Within optB86b-vdW, Hf2TiN2 [R-3m] (at the lattice parameters of Hf2ZrN2) is found to have a density of states within about 0.2 eV of the Fermi level of 0.530 states/eV per atom.
Within HSE06 hybrid DFT, NbPd2 [Cmcm] is found to have a density of states within about 0.2 eV of the Fermi level of 0.641 states/eV per atom.
ZrNiGe [P63mc] was studied in HSE06 hybrid DFT, where its density of states within about 0.2 eV of the Fermi level equals 0.202 states/eV per atom.
Within r²SCAN+SOC, Sr3In4 [Immm] is found to have a density of states within about 0.2 eV of the Fermi level of 0.464 states/eV per atom.
Within optB88-vdW, Zr2C [P-3m1] (at the lattice parameters of Ta2C) is found to have a density of states within about 0.2 eV of the Fermi level of 0.727 states/eV per atom and a mean Fermi velocity of 3.406 10⁵ m/s.
LaPdGeN [P4/nmm] was studied in r²SCAN+D3(BJ)-ATM, where its density of states within about 0.2 eV of the Fermi level equals 0.390 states/eV per atom.
Within rVV10, SnGe2Se6 [C2/m] (at the lattice parameters of SnPt2Se6) is found to have a density of states within about 0.2 eV of the Fermi level of 0.470 states/eV per atom.
Within revTPSS, LaNi2Ga2 [I4/mmm] is found to have a density of states within about 0.2 eV of the Fermi level of 0.876 states/eV per atom.
TiRhAl2 [P4mm] (at the lattice parameters of TiAgAl2) was studied in r2SCAN meta-GGA, where its density of states within about 0.2 eV of the Fermi level equals 0.635 states/eV per atom and its mean Fermi velocity equals 3.027 10⁵ m/s.
Within HSE06 hybrid DFT, Mg3Cu3In [R-3m] (remark: doubtful) is found to have a density of states within about 0.2 eV of the Fermi level of 0.312 states/eV per atom.
Within LDA+SOC, Ta2CTe2 [R-3m] is found to have a density of states within about 0.2 eV of the Fermi level of 0.241 states/eV per atom.
Within DFT (PBEsol), RuB2 [Pmmn] ((100)-plane biaxial strain: +1%) is found to have a density of states within about 0.2 eV of the Fermi level of 0.206 states/eV per atom, an energy relative to the unstrained cell of 3.677 meV/atom and a mean in-plane stress, positive in tension of 6.735 GPa.
Ag3Si2 [R-3m] was studied in r2SCAN meta-GGA, where its density of states within about 0.2 eV of the Fermi level equals 0.276 states/eV per atom.
Zr2TiPd2In3 [Amm2] was studied in HSE06 hybrid DFT (remark: doubtful: the cell isn't fully relaxed), where its density of states within about 0.2 eV of the Fermi level equals 0.409 states/eV per atom, its spin polarisation near the Fermi level equals 1.73 % and its largest spin moment on one atom equals 0.851 μB.
Within WC, AlB2-type MgB2 [P6/mmm] (shear strain of +3% between the [1-100] and [11-20] directions) is found to have a density of states within about 0.2 eV of the Fermi level of 0.235 states/eV per atom, a mean Fermi velocity of 8.366 10⁵ m/s, an energy relative to the unstrained cell of 4.874 meV/atom and a shear stress of 5.298 GPa.
Within DFT (PBEsol), In3TiRh4 [P4/mmm] is found to have a density of states within about 0.2 eV of the Fermi level of 0.455 states/eV per atom, a shear modulus (Hill average) of 64.09 GPa, a Young's modulus (Hill average) of 172.3 GPa, an elastic constant C11 of 258.9 GPa, an elastic constant C12 of 129.8 GPa and an elastic constant C13 of 165.7 GPa.
Mo2RhAl [P4/mmm] was studied in DFT (PBEsol), where its density of states within about 0.2 eV of the Fermi level equals 0.576 states/eV per atom and its mean Fermi velocity equals 3.591 10⁵ m/s.
Within OFR2, LaO2 [I4/mmm] is found to have a density of states within about 0.2 eV of the Fermi level of 0.398 states/eV per atom and a mean Fermi velocity of 5.350 10⁵ m/s.
InGa2AlP4 [C2/m] (on the lattice of InGa2AlAs4) was studied in HSE06 hybrid DFT, where its density of states within about 0.2 eV of the Fermi level equals 0.242 states/eV per atom.
LaTeSe2O [P4/nmm] was studied in HSE06 hybrid DFT, where its density of states within about 0.2 eV of the Fermi level equals 0.126 states/eV per atom.
Fe2AlSi [P4/mmm] ((100)-plane biaxial strain: -1.2%) was studied in SCAN, where its density of states within about 0.2 eV of the Fermi level equals 0.756 states/eV per atom, its mean Fermi velocity equals 2.980 10⁵ m/s, its energy relative to the unstrained cell equals 5.552 meV/atom and its mean in-plane stress, positive in tension equals -7.437 GPa.
Within HSE06 hybrid DFT, Nb2RuAl3 [R-3m] is found to have a density of states within about 0.2 eV of the Fermi level of 0.612 states/eV per atom, a shear modulus (Hill average) of 96.67 GPa, a Young's modulus (Hill average) of 246.4 GPa, an elastic constant C11 of 283.9 GPa, an elastic constant C12 of 106.9 GPa and an elastic constant C13 of 136.0 GPa.
AgCu7 [P4/mmm] was studied in DFT-LDA, where its density of states within about 0.2 eV of the Fermi level equals 0.298 states/eV per atom.
Within DFT (PBEsol), YAu3B2 [P6/mmm] (on the lattice of YIr3B2) is found to have a density of states within about 0.2 eV of the Fermi level of 0.473 states/eV per atom, a Drude plasma energy (mean over directions) of 5.829 eV, a Drude plasma energy (in the basal plane) of 5.341 eV, a Drude plasma energy (along c) of 6.700 eV, a resistivity times mean free path, ρλ (mean over directions) of 9.422 10⁻¹⁶ Ω m² and a resistivity times mean free path, ρλ (in the basal plane) of 11.09 10⁻¹⁶ Ω m².
Within TM, Zr6CSb [R-3] is found to have a density of states within about 0.2 eV of the Fermi level of 0.735 states/eV per atom.
MoV2S6 [R-3] (at the lattice parameters of MoSn2S6) was studied in vdW-DF-cx, where its density of states within about 0.2 eV of the Fermi level equals 0.780 states/eV per atom, its spin polarisation near the Fermi level equals 95.41 % and its largest spin moment on one atom equals 1.495 μB.
Within OFR2, ScAu2Sb [P4/mmm] is found to have a density of states within about 0.2 eV of the Fermi level of 0.389 states/eV per atom and a mean Fermi velocity of 5.948 10⁵ m/s.
AgCoB [P4/nmm] was studied in AM05, where its density of states within about 0.2 eV of the Fermi level equals 0.383 states/eV per atom.
Hf5C [R-3m] was studied in rVV10, where its density of states within about 0.2 eV of the Fermi level equals 1.022 states/eV per atom, its shear modulus (Hill average) equals 58.28 GPa, its Young's modulus (Hill average) equals 150.4 GPa, its elastic constant C11 equals 234.5 GPa, its elastic constant C12 equals 74.15 GPa and its elastic constant C13 equals 58.12 GPa.
Within TM, La2ZnGa [P4/mmm] is found to have a density of states within about 0.2 eV of the Fermi level of 1.023 states/eV per atom and a mean Fermi velocity of 2.950 10⁵ m/s.
Within DFT (PBEsol), hcp Rh [P63/mmc] is found to have a density of states within about 0.2 eV of the Fermi level of 1.614 states/eV per atom, a mean Fermi velocity of 4.141 10⁵ m/s, a shear modulus (Hill average) of 120.1 GPa, a Young's modulus (Hill average) of 317.2 GPa, an elastic constant C11 of 489.2 GPa and an elastic constant C12 of 185.1 GPa. Experimentally, Rh (Fm-3m) has a Young's modulus of 378.93 GPa (polycrystal, 298 K). Experimentally, Rh (fcc, Fm-3m) has a shear modulus of 147 GPa.
HfPdCuSi2 [I-4m2] was studied in r2SCAN meta-GGA, where its density of states within about 0.2 eV of the Fermi level equals 0.252 states/eV per atom, its Drude plasma energy (mean over directions) equals 4.504 eV, its Drude plasma energy (in the basal plane) equals 4.489 eV, its Drude plasma energy (along c) equals 4.532 eV, its resistivity times mean free path, ρλ (mean over directions) equals 16.60 10⁻¹⁶ Ω m² and its resistivity times mean free path, ρλ (in the basal plane) equals 17.26 10⁻¹⁶ Ω m².